Within WC, a sheet of Pt3Te2Se4 (remark: doubtful: it includes the strain energy of another functional's geometry) is found to have a formation energy of -0.3 eV/atom.